First-principles data

CdGe2I6 (P-3m1), +2% biaxial strain in the (0001) plane; PBE0@PBE; calculated minimum direct band gap: 3.374 eV